Calculated properties

formula  method  remark  insulator density [g/cm³]  insulator's optical permittivity
amorphous Ti0.9Sc0.1O1.95 on 4H-SiC  r2SCAN  a learned potential made the glass  3.324  4.482
amorphous Ti0.9Mg0.1O1.9 on GaN  r2SCAN  a learned potential made the glass  3.285  4.474
Sr0.9Al0.1O1.05 deposited on InP  r2SCAN  a learned potential made the glass; this method failed its lab check  4.289  3.281
Al0.7Sc0.3O1.5 deposited on 1L-MoTe2  r2SCAN  a learned potential made the glass; this method failed its lab check  3.174  3.107